Calculated properties

- sodium lithium niobium oxide NaLiNb2O6 (space group R3), Zn_Na, 1 out of 4: DFT-PBE energy of substitution 2.7 eV
- ZB GaAs, (110) facet, 8.0-Å-thick slab: DFT-PBEsol computed band gap E_g 0.9 eV [lab value: bulk GaAs (F-43m): band gap = 1.4 eV (300 K)]